DFT results

A magnesium–tellurium defect pair (Mg_Ga–Te_As) in zinc blende gallium arsenide (in its lowest form at each charge) was studied in HSE, where its formation energy relative to the unstrained crystal at -1.5% hydrostatic volume strain, defect charge 0 equals 127 meV, its formation energy relative to the unstrained crystal at +1.5% hydrostatic volume strain, defect charge 0 equals -124 meV, its formation energy relative to the unstrained crystal at -2% biaxial strain in the (001) plane, most stable orientation, defect charge 0 equals 186 meV, its formation energy relative to the unstrained crystal at +2% biaxial strain in the (001) plane, most stable orientation, defect charge 0 equals -198 meV, its strain-induced shift in formation energy for the lowest-energy defect orientation, uniaxial stress along [110], -1% strain, q = 0 equals 39 meV and its strain-induced shift in formation energy for the lowest-energy defect orientation, uniaxial stress along [110], +1% strain, q = 0 equals -55 meV.
Within HSE, a silicon–silicon defect pair (Si_B–Si_B) in c-boron arsenide (in its lowest form at each charge) (remark: the pair may not be bound; not checked against measurements) is found to have a formation energy change ΔE_form at the VBM for defect charge +1 and a -1.5% hydrostatic change in cell volume of 371 meV, a formation energy change ΔE_form at the VBM for defect charge +1 and a +1.5% hydrostatic change in cell volume of -359 meV, a change in defect formation energy at -2% biaxial strain in the (001) plane, most favorable orientation, charge state +1, Fermi level at the VBM of 760 meV, a change in defect formation energy at +2% biaxial strain in the (001) plane, most favorable orientation, charge state +1, Fermi level at the VBM of -648 meV, a change in defect formation energy at -1% strain under uniaxial stress along [110] for charge state +1, most favorable orientation, Fermi level at the VBM of 199 meV and a change in defect formation energy at +1% strain under uniaxial stress along [110] for charge state +1, most favorable orientation, Fermi level at the VBM of -160 meV.
Within HSE, a boron–platinum defect pair (B_Si–Pt_Si) in c-silicon (in its lowest form at each charge) is found to have a formation energy change ΔE_form at the VBM for defect charge -1 and a -1.5% hydrostatic change in cell volume of -207 meV, a formation energy change ΔE_form at the VBM for defect charge -1 and a +1.5% hydrostatic change in cell volume of 198 meV, a change in defect formation energy at -2% biaxial strain in the (001) plane, most favorable orientation, charge state -1, Fermi level at the VBM of -721 meV, a change in defect formation energy at +2% biaxial strain in the (001) plane, most favorable orientation, charge state -1, Fermi level at the VBM of 45 meV, a change in defect formation energy at -1% strain under uniaxial stress along [110] for charge state -1, most favorable orientation, Fermi level at the VBM of -218 meV and a change in defect formation energy at +1% strain under uniaxial stress along [110] for charge state -1, most favorable orientation, Fermi level at the VBM of -42 meV.
Within HSE, C on Si's site next to N on C's site in 3C-SiC [F-43m] (in its lowest form at each charge) (remark: not checked against measurements) is found to have a formation energy relative to the unstrained crystal at -1.5% hydrostatic volume strain, defect charge 0 of -174 meV, a formation energy relative to the unstrained crystal at +1.5% hydrostatic volume strain, defect charge 0 of 166 meV, a formation energy relative to the unstrained crystal at -2% biaxial strain in the (001) plane, most stable orientation, defect charge 0 of -329 meV, a formation energy relative to the unstrained crystal at +2% biaxial strain in the (001) plane, most stable orientation, defect charge 0 of 275 meV, a strain-induced shift in formation energy for the lowest-energy defect orientation, uniaxial stress along [110], -1% strain, q = 0 of -170 meV and a strain-induced shift in formation energy for the lowest-energy defect orientation, uniaxial stress along [110], +1% strain, q = 0 of -14 meV.
S on O's site next to Y on Hf's site in monoclinic HfO2 [P21/c] (in its lowest form at each charge) was studied in HSE (remark: not checked against measurements), where its formation energy change ΔE_form at the VBM for defect charge +3 and a -1.5% hydrostatic change in cell volume equals 323 meV, its formation energy change ΔE_form at the VBM for defect charge +3 and a +1.5% hydrostatic change in cell volume equals -350 meV, its formation energy at -2% (001) biaxial strain relative to the unstrained crystal, charge state +3, Fermi level at the valence band maximum equals 443 meV, its formation energy at +2% (001) biaxial strain relative to the unstrained crystal, charge state +3, Fermi level at the valence band maximum equals -656 meV, its ΔE^f (q = +3, E_F = E_v, σ ∥ [100], ε = -1%) equals 142 meV and its ΔE^f (q = +3, E_F = E_v, σ ∥ [100], ε = +1%) equals -151 meV.
A carbon–nitrogen defect pair (C_Si–N_O) in α-quartz silica (in its lowest form at each charge) was studied in HSE (remark: not checked against measurements), where its formation energy change ΔE_form at the VBM for defect charge -1 and a -1.5% hydrostatic change in cell volume equals -80 meV, its formation energy change ΔE_form at the VBM for defect charge -1 and a +1.5% hydrostatic change in cell volume equals 77 meV, its formation energy at -2% (001) biaxial strain relative to the unstrained crystal, charge state -1, Fermi level at the valence band maximum equals -175 meV, its formation energy at +2% (001) biaxial strain relative to the unstrained crystal, charge state -1, Fermi level at the valence band maximum equals 158 meV, its change in defect formation energy at -1% strain under uniaxial stress along [100] for charge state -1, most favorable orientation, Fermi level at the VBM equals -53 meV and its change in defect formation energy at +1% strain under uniaxial stress along [100] for charge state -1, most favorable orientation, Fermi level at the VBM equals 7 meV.
Substitutional silver on the zinc site (Ag_Zn) in cubic zinc selenide (in its lowest form at each charge) was studied in HSE (remark: not checked against measurements), where its formation energy change ΔE_form at the VBM for defect charge -1 and a -1.5% hydrostatic change in cell volume equals 43 meV, its formation energy change ΔE_form at the VBM for defect charge -1 and a +1.5% hydrostatic change in cell volume equals -43 meV, its change in defect formation energy at -2% biaxial strain in the (001) plane, most favorable orientation, charge state -1, Fermi level at the VBM equals -18 meV, its change in defect formation energy at +2% biaxial strain in the (001) plane, most favorable orientation, charge state -1, Fermi level at the VBM equals -151 meV, its change in defect formation energy at -1% strain under uniaxial stress along [110] for charge state -1, most favorable orientation, Fermi level at the VBM equals -34 meV and its change in defect formation energy at +1% strain under uniaxial stress along [110] for charge state -1, most favorable orientation, Fermi level at the VBM equals -38 meV.
Within HSE, substitutional silicon on the antimony site (Si_Sb) in zinc blende gallium antimonide [F-43m] (in its lowest form at each charge) (remark: not checked against measurements) is found to have a formation energy change ΔE_form at the VBM for defect charge -1 and a -1.5% hydrostatic change in cell volume of -83 meV, a formation energy change ΔE_form at the VBM for defect charge -1 and a +1.5% hydrostatic change in cell volume of 79 meV, a formation energy at -2% (001) biaxial strain relative to the unstrained crystal, charge state -1, Fermi level at the valence band maximum of -212 meV, a formation energy at +2% (001) biaxial strain relative to the unstrained crystal, charge state -1, Fermi level at the valence band maximum of -21 meV, a ΔE^f (q = -1, E_F = E_v, σ ∥ [110], ε = -1%) of -91 meV and a ΔE^f (q = -1, E_F = E_v, σ ∥ [110], ε = +1%) of -4 meV.
A gallium–sodium defect pair (Ga_Zn–Na_Zn) in B4 zinc oxide (in its lowest form at each charge) was studied in HSE (remark: not checked against measurements), where its formation energy relative to the unstrained crystal at -1.5% hydrostatic volume strain, defect charge 0 equals 59 meV, its formation energy relative to the unstrained crystal at +1.5% hydrostatic volume strain, defect charge 0 equals -61 meV, its ΔE_form (-2% biaxial strain, (001) plane, q = 0) equals 111 meV, its ΔE_form (+2% biaxial strain, (001) plane, q = 0) equals -133 meV, its strain-induced shift in formation energy for the lowest-energy defect orientation, uniaxial stress along [100], -1% strain, q = 0 equals 12 meV and its strain-induced shift in formation energy for the lowest-energy defect orientation, uniaxial stress along [100], +1% strain, q = 0 equals -25 meV.
Within HSE, a titanium–vacancy defect pair (Ti_Ga–V_Ga) in beta-gallium(III) oxide [C2/m] (in its lowest form at each charge) (remark: the spin is unsure; the supercell may bias an open shell's anisotropy; not checked against measurements) is found to have a formation energy change ΔE_form at the VBM for defect charge +1 and a -1.5% hydrostatic change in cell volume of 0 meV, a formation energy change ΔE_form at the VBM for defect charge +1 and a +1.5% hydrostatic change in cell volume of -17 meV, a formation energy at -2% (001) biaxial strain relative to the unstrained crystal, charge state +1, Fermi level at the valence band maximum of -138 meV, a formation energy at +2% (001) biaxial strain relative to the unstrained crystal, charge state +1, Fermi level at the valence band maximum of 191 meV, a ΔE^f (q = +1, E_F = E_v, σ ∥ [100], ε = -1%) of 26 meV and a ΔE^f (q = +1, E_F = E_v, σ ∥ [100], ε = +1%) of -24 meV.
Within HSE, Si on Hf's site next to a vacancy of O in HfSiO4 [I41/amd] (in its lowest form at each charge) (remark: not checked against measurements) is found to have a formation energy change ΔE_form at the VBM for defect charge +2 and a -1.5% hydrostatic change in cell volume of -228 meV, a formation energy change ΔE_form at the VBM for defect charge +2 and a +1.5% hydrostatic change in cell volume of 176 meV, a formation energy at -2% (001) biaxial strain relative to the unstrained crystal, charge state +2, Fermi level at the valence band maximum of -870 meV, a change in defect formation energy at -1% strain under uniaxial stress along [100] for charge state +2, most favorable orientation, Fermi level at the VBM of -301 meV and a change in defect formation energy at +1% strain under uniaxial stress along [100] for charge state +2, most favorable orientation, Fermi level at the VBM of 34 meV.
Within HSE, Mg on Al's site next to Mg on Al's site in θ-Al2O3 [C2/m] (in its lowest form at each charge) (remark: the supercell may bias an open shell's anisotropy; not checked against measurements) is found to have a formation energy relative to the unstrained crystal at -1.5% hydrostatic volume strain, defect charge 0 of 233 meV, a formation energy relative to the unstrained crystal at +1.5% hydrostatic volume strain, defect charge 0 of -236 meV, a ΔE_form (-2% biaxial strain, (001) plane, q = 0) of 495 meV, a formation energy change ΔE_form of the defect in charge state 0 (uniaxial stress ∥ [100], -1% strain) of 52 meV and a formation energy change ΔE_form of the defect in charge state 0 (uniaxial stress ∥ [100], +1% strain) of -53 meV.
A gallium–silicon defect pair (Ga_Ge–Si_Ge) in argutite (germania) (in its lowest form at each charge) was studied in HSE (remark: not checked against measurements), where its formation energy change ΔE_form at the VBM for defect charge -1 and a -1.5% hydrostatic change in cell volume equals -38 meV, its formation energy change ΔE_form at the VBM for defect charge -1 and a +1.5% hydrostatic change in cell volume equals 34 meV, its formation energy at -2% (001) biaxial strain relative to the unstrained crystal, charge state -1, Fermi level at the valence band maximum equals -45 meV, its formation energy at +2% (001) biaxial strain relative to the unstrained crystal, charge state -1, Fermi level at the valence band maximum equals 36 meV, its ΔE^f (q = -1, E_F = E_v, σ ∥ [100], ε = -1%) equals 1 meV and its ΔE^f (q = -1, E_F = E_v, σ ∥ [100], ε = +1%) equals 12 meV.
Within HSE, O on F's site next to a vacancy of F in CaF2 [Fm-3m] (in its lowest form at each charge) (remark: the supercell may bias an open shell's anisotropy; not checked against measurements) is found to have a formation energy change ΔE_form at the VBM for defect charge -1 and a -1.5% hydrostatic change in cell volume of 48 meV, a formation energy change ΔE_form at the VBM for defect charge -1 and a +1.5% hydrostatic change in cell volume of -51 meV, a change in defect formation energy at -2% biaxial strain in the (001) plane, most favorable orientation, charge state -1, Fermi level at the VBM of 14 meV, a change in defect formation energy at +2% biaxial strain in the (001) plane, most favorable orientation, charge state -1, Fermi level at the VBM of -236 meV, a change in defect formation energy at -1% strain under uniaxial stress along [110] for charge state -1, most favorable orientation, Fermi level at the VBM of 4 meV and a change in defect formation energy at +1% strain under uniaxial stress along [110] for charge state -1, most favorable orientation, Fermi level at the VBM of -31 meV.
Within HSE, a silicon–vacancy defect pair (Si_In–V_P) in cubic indium phosphide [F-43m] (in its lowest form at each charge) is found to have a formation energy relative to the unstrained crystal at -1.5% hydrostatic volume strain, defect charge 0 of -183 meV, a formation energy relative to the unstrained crystal at +1.5% hydrostatic volume strain, defect charge 0 of 158 meV, a formation energy relative to the unstrained crystal at +2% biaxial strain in the (001) plane, most stable orientation, defect charge 0 of 110 meV, a strain-induced shift in formation energy for the lowest-energy defect orientation, uniaxial stress along [110], -1% strain, q = 0 of -161 meV and a strain-induced shift in formation energy for the lowest-energy defect orientation, uniaxial stress along [110], +1% strain, q = 0 of -8 meV.
Within HSE, an arsenic–magnesium defect pair (As_N–Mg_Ga) in wurtzite gallium nitride [P63mc] (in its lowest form at each charge) (remark: the pair may not be bound; not checked against measurements) is found to have a formation energy change ΔE_form at the VBM for defect charge -1 and a -1.5% hydrostatic change in cell volume of 362 meV, a formation energy change ΔE_form at the VBM for defect charge -1 and a +1.5% hydrostatic change in cell volume of -356 meV, a formation energy at -2% (001) biaxial strain relative to the unstrained crystal, charge state -1, Fermi level at the valence band maximum of 741 meV, a formation energy at +2% (001) biaxial strain relative to the unstrained crystal, charge state -1, Fermi level at the valence band maximum of -893 meV, a ΔE^f (q = -1, E_F = E_v, σ ∥ [100], ε = -1%) of 88 meV and a ΔE^f (q = -1, E_F = E_v, σ ∥ [100], ε = +1%) of -166 meV.
A fluorine–niobium defect pair (F_O–Nb_Zr) in m-zirconium dioxide (in its lowest form at each charge) was studied in HSE (remark: the pair may not be bound; not checked against measurements), where its formation energy change ΔE_form at the VBM for defect charge +2 and a -1.5% hydrostatic change in cell volume equals -67 meV, its formation energy change ΔE_form at the VBM for defect charge +2 and a +1.5% hydrostatic change in cell volume equals 28 meV, its formation energy at -2% (001) biaxial strain relative to the unstrained crystal, charge state +2, Fermi level at the valence band maximum equals -380 meV, its formation energy at +2% (001) biaxial strain relative to the unstrained crystal, charge state +2, Fermi level at the valence band maximum equals 195 meV, its ΔE^f (q = +2, E_F = E_v, σ ∥ [100], ε = -1%) equals -89 meV and its ΔE^f (q = +2, E_F = E_v, σ ∥ [100], ε = +1%) equals 82 meV.
Within HSE, a sulfur–silicon defect pair (S_N–Si_Al) in wurtzite aluminum nitride [P63mc] (in its lowest form at each charge) (remark: the pair may not be bound; not checked against measurements) is found to have a formation energy change ΔE_form at the VBM for defect charge +2 and a -1.5% hydrostatic change in cell volume of 194 meV, a formation energy change ΔE_form at the VBM for defect charge +2 and a +1.5% hydrostatic change in cell volume of -189 meV, a formation energy at -2% (001) biaxial strain relative to the unstrained crystal, charge state +2, Fermi level at the valence band maximum of 54 meV, a formation energy at +2% (001) biaxial strain relative to the unstrained crystal, charge state +2, Fermi level at the valence band maximum of -31 meV, a change in defect formation energy at -1% strain under uniaxial stress along [100] for charge state +2, most favorable orientation, Fermi level at the VBM of -15 meV and a change in defect formation energy at +1% strain under uniaxial stress along [100] for charge state +2, most favorable orientation, Fermi level at the VBM of -9 meV.
Within HSE, a scandium–vacancy defect pair (Sc_Mg–V_Mg) in periclase (magnesium oxide) (in its lowest form at each charge) (remark: not checked against measurements) is found to have a formation energy change ΔE_form at the VBM for defect charge -1 and a -1.5% hydrostatic change in cell volume of 86 meV, a formation energy change ΔE_form at the VBM for defect charge -1 and a +1.5% hydrostatic change in cell volume of -87 meV, a change in defect formation energy at -2% biaxial strain in the (001) plane, most favorable orientation, charge state -1, Fermi level at the VBM of 70 meV, a change in defect formation energy at +2% biaxial strain in the (001) plane, most favorable orientation, charge state -1, Fermi level at the VBM of -207 meV, a change in defect formation energy at -1% strain under uniaxial stress along [110] for charge state -1, most favorable orientation, Fermi level at the VBM of -9 meV and a change in defect formation energy at +1% strain under uniaxial stress along [110] for charge state -1, most favorable orientation, Fermi level at the VBM of -88 meV.
Within HSE, Pb on Zn's site in zinc-blende ZnS [F-43m] (in its lowest form at each charge) (remark: not checked against measurements) is found to have a formation energy change ΔE_form at the VBM for defect charge +1 and a -1.5% hydrostatic change in cell volume of 158 meV, a formation energy change ΔE_form at the VBM for defect charge +1 and a +1.5% hydrostatic change in cell volume of -152 meV, a formation energy at -2% (001) biaxial strain relative to the unstrained crystal, charge state +1, Fermi level at the valence band maximum of 223 meV, a formation energy at +2% (001) biaxial strain relative to the unstrained crystal, charge state +1, Fermi level at the valence band maximum of -79 meV, a ΔE^f (q = +1, E_F = E_v, σ ∥ [110], ε = -1%) of 84 meV and a ΔE^f (q = +1, E_F = E_v, σ ∥ [110], ε = +1%) of -20 meV.